{"formula": "monoclinic HfO2", "sg": "P2_1/c", "case": "complex formed by a lanthanum dopant on a hafnium site and a magnesium dopant on a hafnium site", "xc": "DFT-HSE06", "remark": "the host may rearrange around La_Hf–Mg_Hf(0)", "association energy (positive means attraction) for neutral defects [eV]": 1.11}